Crystal  Symmetry  Case  Method  Result
HfZrMoIr  F-43m  -  PBEsol+DMFT  largest long-lived d-shell local moment in the paramagnetic state 0.214 μ_B; maximum instantaneous local moment of a d shell 1.689 μ_B; quasiparticle mass enhancement 1.098
TaGe2  P3212  gallium substituting for germanium, 1 in 18  BLYP  D(E) averaged from about 0.4 eV below to about 0.4 eV above EF 0.318 states/eV per atom
β-USi2  -  (11-20) slab, 6.0 Å film  DFT-r2SCAN  D(E) averaged from about 0.2 eV below to about 0.2 eV above EF 0.659 states/eV per atom; near-EF spin polarization 52.25 %; maximum local spin moment 2.397 μ_B
Cd3Zn2S2Se3  R3m  -  Stillinger-Weber (force field)  lowest q = 0 optical phonon frequency ν_opt (minus sign if imaginary) 42.31 cm^-1
AuCu3-type LaSn3  -  neutral tin self-interstitial, 32-atom cell  DFT (LDA)  D(E) averaged from about 0.4 eV below to about 0.4 eV above EF 0.478 states/eV per atom
CuAu-ordered CuInS2  -  ruthenium substituting for indium, 1 in 8  DFT-HSE06  substitutional energy 2.30 eV
HfTiV2Se8  -  two-dimensional crystal  HISS  maximum local spin moment 1.713 μ_B
CaPtAuAl2  P4/nmm  -  optB88-vdW  D(E) averaged from about 0.4 eV below to about 0.4 eV above EF 0.502 states/eV per atom
NaLiTe  P-62m  arsenic substituting for tellurium (next to 6 Li and 3 Na), 1 in 9  DFT-r2SCAN  cell parameter a 7.427 Å; lattice parameter c 4.544 Å; doped-site bond distance d_avg, averaged over the 9 nearest neighbours 2.918 Å; volumetric strain based on volume per atom -1.925 %
InGa2Al3P6  P3m1  -  DFT-r2SCAN  cell parameter a 3.905 Å; lattice parameter c 19.33 Å
AgCdInSe3  Cm  (010) slab, 6.4 Å film  vdW-DF3-opt2  electron affinity 4.63 eV
GaAl7N7As  Pm  neutral nitrogen vacancy defect (site 1 of 7), 32-atom cell, from the pure elements  DFT-r2SCAN  energy of formation 5.94 eV